DFT results

Q: What does r²SCAN give for Mg4Pd2PtAg [R-3m]?
A: The volume per atom is 16 Å3/atom.

Task: estimate the r²SCAN+rVV10 result for Cs2KLaCl6 [P21/c].
Answer: hole mass along the b-axis 14 m₀, effective hole mass along a direction tilted 15° from the normal to the a–b plane 31 m₀ and hole effective mass mh* at 15° from [100] 36 m₀

Q: What does r²SCAN give for Rb3InV2O8 [P-3m1]?
A: The NN V–O separation is 1.65 Å, the NN In–O separation is 2.16 Å and the NN Rb–O separation is 2.74 Å.

Task: estimate the r²SCAN result for La4PN2 [Cmcm].
Answer: second-order elastic constant C11 140 GPa, second-order elastic constant C12 52.3 GPa, second-order elastic constant C13 48.9 GPa, second-order elastic constant C22 129 GPa, second-order elastic constant C23 63.1 GPa and second-order elastic constant C33 116 GPa

Q: What does r²SCAN give for SrY2RhO6 [P21/c]?
A: The mean Bader atomic volume of yttrium is 13.1 Å^3, the mean Bader atomic volume of strontium is 16.3 Å^3, the mean Bader atomic volume of rhodium is 11.1 Å^3 and the mean Bader atomic volume of oxygen is 13.8 Å^3.

Q: What does r²SCAN give for SrVN2 [P21/c]?
A: The second-order elastic constant C46 is -1.4 GPa.

Task: estimate the r²SCAN result for VAlB [Cmcm].
Answer: average interband ε₂ between 800 and 2500 nm 12

Task: estimate the r²SCAN result for NbAg2Zn3 [P4/mmm].
Answer: worst-axis ρ0λ 13.7 ×10⁻¹⁶ Ω m²